Calculated properties

With CCSD(T)//PBE0-D3(BJ), we obtain for the gas-phase reaction AlMe2Cl(NCMe) → AlMe2Cl + MeCN (NCMe: acetonitrile) a bond dissociation enthalpy at 298 K of 81.8 kJ/mol.
Calculations on the gas-phase reaction HfCl4(NHMe2) → HfCl4 + HNMe2 with ωB97M(2)//PBE0-D3(BJ) (remark: not checked against measurements) yield a bond dissociation enthalpy at 298 K of 113.1 kJ/mol.
With r²SCAN-D4//PBE0-D3(BJ), we obtain for the gas-phase reaction Ni(acac)2 → Ni(acac) + acac (acac: acetylacetonato) (remark: not checked against measurements; a ground state's spin is unsure; the program warned about an electronic state) a bond dissociation enthalpy at 298 K of 395.8 kJ/mol.
With CCSD(T)//PBE0-D3(BJ), we obtain for the gas-phase reaction GeCl3(iPr-amd) → GeCl3 + iPr-amd (iPr-amd: N,N'-diisopropylacetamidinato) (remark: not checked against measurements) a bond dissociation enthalpy at 298 K of 332.2 kJ/mol.
Calculations on the gas-phase reaction TaF4(NMe2) → TaF4 + NMe2 with ωB97M-V//PBE0-D3(BJ) (remark: not checked against measurements) yield a bond dissociation enthalpy at 298 K of 352.5 kJ/mol, a Gibbs energy of reaction at 298 K and 1 bar of 297 kJ/mol, a Gibbs energy of reaction at 500 K and 1 bar of 259 kJ/mol and a Gibbs energy of reaction at 700 K and 1 bar of 222 kJ/mol.
With ωB97M(2)//PBE0-D3(BJ), we obtain for the gas-phase reaction MoO2Cl2(NMe3) → MoO2Cl2 + NMe3 (remark: this method missed its lab check) a bond dissociation enthalpy at 298 K of 92.2 kJ/mol.
Calculations on the gas-phase reaction PCl2(SH) → PCl2 + SH with ωB97M(2)//PBE0-D3(BJ) (remark: not checked against measurements) yield a bond dissociation enthalpy at 298 K of 261.1 kJ/mol.
Calculations on the gas-phase reaction TeMeF → TeMe + F with ωB97M-V//PBE0-D3(BJ) (remark: spin-orbit coupling is treated only roughly) yield a bond dissociation enthalpy at 298 K of 346.6 kJ/mol, a Gibbs energy of reaction at 298 K and 1 bar of 312 kJ/mol, a Gibbs energy of reaction at 500 K and 1 bar of 287 kJ/mol and a Gibbs energy of reaction at 700 K and 1 bar of 262 kJ/mol.
Calculations on the gas-phase reaction Ti(CH2SiMe3)Cl3 → TiCl3 + CH2SiMe3 with ωB97M(2)//PBE0-D3(BJ) yield a bond dissociation enthalpy at 298 K of 241.9 kJ/mol.
With ωB97M(2)//PBE0-D3(BJ), we obtain for the gas-phase reaction InMe2 → InMe + Me (remark: not checked against measurements) a bond dissociation enthalpy at 298 K of 111.3 kJ/mol.
Calculations on the gas-phase reaction Rh(allyl)(chd) → Rh(chd) + allyl (chd: 1,3-cyclohexadiene) with r²SCAN-D4//PBE0-D3(BJ) (remark: not checked against measurements; a structure keeps a stray imaginary mode) yield a bond dissociation enthalpy at 298 K of 342.1 kJ/mol.
With ωB97M-V//PBE0-D3(BJ), we obtain for the gas-phase reaction OsO2 → OsO + O (remark: not checked against measurements; unsure, as CCSD(T) disagrees; spin-orbit coupling is treated only roughly; a ground state's spin is unsure) a bond dissociation enthalpy at 298 K of 595.9 kJ/mol, a Gibbs energy of reaction at 298 K and 1 bar of 560 kJ/mol, a Gibbs energy of reaction at 500 K and 1 bar of 536 kJ/mol and a Gibbs energy of reaction at 700 K and 1 bar of 510 kJ/mol.
With PBE0-D3(BJ), we obtain for the gas-phase reaction WPhF5 → WF5 + Ph (remark: not checked against measurements) a bond dissociation enthalpy at 298 K of 236.4 kJ/mol and a reaction entropy at 298 K and 1 bar of 191 J/(mol K).
Calculations on the gas-phase reaction MoCl(NMe2)4 → MoCl(NMe2)3 + NMe2 with ωB97M-V//PBE0-D3(BJ) (remark: not checked against measurements) yield a bond dissociation enthalpy at 298 K of 168.7 kJ/mol, a Gibbs energy of reaction at 298 K and 1 bar of 113 kJ/mol, a Gibbs energy of reaction at 500 K and 1 bar of 75 kJ/mol and a Gibbs energy of reaction at 700 K and 1 bar of 39 kJ/mol.
With r²SCAN-D4//PBE0-D3(BJ), we obtain for the gas-phase reaction ZrF4(NMe3) → ZrF4 + NMe3 (remark: not checked against measurements) a bond dissociation enthalpy at 298 K of 106.2 kJ/mol.
With ωB97M(2)//PBE0-D3(BJ), we obtain for the gas-phase reaction Sr(nacnac)2 → Sr(nacnac) + nacnac (nacnac: N,N'-dimethyl-2,4-pentanediiminato) (remark: not checked against measurements) a bond dissociation enthalpy at 298 K of 385.0 kJ/mol.
With r²SCAN-D4//PBE0-D3(BJ), we obtain for the gas-phase reaction Ti(NH2)(NMe2)3 → Ti(NH2)(NMe2)2 + NMe2 (remark: not checked against measurements) a bond dissociation enthalpy at 298 K of 318.5 kJ/mol.
With r²SCAN-D4//PBE0-D3(BJ), we obtain for the gas-phase reaction ZnClBr → ZnBr + Cl a bond dissociation enthalpy at 298 K of 423.2 kJ/mol.
Calculations on the gas-phase reaction Zr(OH)(OMe)3 → Zr(OMe)3 + OH with r²SCAN-D4//PBE0-D3(BJ) (remark: not checked against measurements) yield a bond dissociation enthalpy at 298 K of 502.5 kJ/mol.
With PBE0-D3(BJ), we obtain for the gas-phase reaction RhCp(CO)(SMe2) → RhCp(SMe2) + CO (remark: not checked against measurements; a ground state's spin is unsure) a bond dissociation enthalpy at 298 K of 241.4 kJ/mol and a reaction entropy at 298 K and 1 bar of 182 J/(mol K).
With CCSD(T)//PBE0-D3(BJ), we obtain for the gas-phase reaction CrF2 → CrF + F (remark: a large T1 diagnostic) a bond dissociation enthalpy at 298 K of 509.9 kJ/mol.
With ωB97M-V//PBE0-D3(BJ), we obtain for the gas-phase reaction ZnH(NH2) → Zn(NH2) + H a bond dissociation enthalpy at 298 K of 345.6 kJ/mol, a Gibbs energy of reaction at 298 K and 1 bar of 312 kJ/mol, a Gibbs energy of reaction at 500 K and 1 bar of 289 kJ/mol and a Gibbs energy of reaction at 700 K and 1 bar of 265 kJ/mol.
Calculations on the gas-phase reaction MoF6 → MoF5 + F with PBE0-D3(BJ) yield a bond dissociation enthalpy at 298 K of 352.1 kJ/mol and a reaction entropy at 298 K and 1 bar of 172 J/(mol K).
Calculations on the gas-phase reaction TeCl(NiPr2) → TeCl + NiPr2 with ωB97M-V//PBE0-D3(BJ) (remark: not checked against measurements; spin-orbit coupling is treated only roughly) yield a bond dissociation enthalpy at 298 K of 189.7 kJ/mol, a Gibbs energy of reaction at 298 K and 1 bar of 137 kJ/mol, a Gibbs energy of reaction at 500 K and 1 bar of 101 kJ/mol and a Gibbs energy of reaction at 700 K and 1 bar of 65 kJ/mol.
With ωB97M(2)//PBE0-D3(BJ), we obtain for the gas-phase reaction NbCl4(OSiMe3) → NbCl4 + OSiMe3 (remark: not checked against measurements) a bond dissociation enthalpy at 298 K of 404.2 kJ/mol.
Calculations on the gas-phase reaction W(CO)5(NCMe) → W(CO)5 + MeCN (NCMe: acetonitrile) with r²SCAN-D4//PBE0-D3(BJ) (remark: this method missed its lab check) yield a bond dissociation enthalpy at 298 K of 150.1 kJ/mol.
With ωB97M-V//PBE0-D3(BJ), we obtain for the gas-phase reaction B(OSiMe3)3 → B(OSiMe3)2 + OSiMe3 (remark: not checked against measurements) a bond dissociation enthalpy at 298 K of 633.5 kJ/mol, a Gibbs energy of reaction at 298 K and 1 bar of 567 kJ/mol, a Gibbs energy of reaction at 500 K and 1 bar of 519 kJ/mol and a Gibbs energy of reaction at 700 K and 1 bar of 471 kJ/mol.
With CCSD(T)//PBE0-D3(BJ), we obtain for the gas-phase reaction PtMe2(tmeda) → PtMe(tmeda) + Me (tmeda: tetramethylethylenediamine) (remark: not checked against measurements) a bond dissociation enthalpy at 298 K of 317.2 kJ/mol.
Calculations on the gas-phase reaction Pb(NMe2)4 → Pb(NMe2)3 + NMe2 with PBE0-D3(BJ) (remark: not checked against measurements) yield a bond dissociation enthalpy at 298 K of 72.3 kJ/mol and a reaction entropy at 298 K and 1 bar of 207 J/(mol K).
Calculations on the gas-phase reaction Y(MeCp)3 → Y(MeCp)2 + MeCp with ωB97M-V//PBE0-D3(BJ) (remark: not checked against measurements) yield a bond dissociation enthalpy at 298 K of 397.6 kJ/mol, a Gibbs energy of reaction at 298 K and 1 bar of 334 kJ/mol, a Gibbs energy of reaction at 500 K and 1 bar of 290 kJ/mol and a Gibbs energy of reaction at 700 K and 1 bar of 245 kJ/mol.
With ωB97M(2)//PBE0-D3(BJ), we obtain for the gas-phase reaction ScCp2(SH) → ScCp2 + SH (remark: not checked against measurements) a bond dissociation enthalpy at 298 K of 387.8 kJ/mol.
With PBE0-D3(BJ), we obtain for the gas-phase reaction AlMe2(nBu) → AlMe2 + nBu (remark: not checked against measurements) a bond dissociation enthalpy at 298 K of 313.8 kJ/mol and a reaction entropy at 298 K and 1 bar of 194 J/(mol K).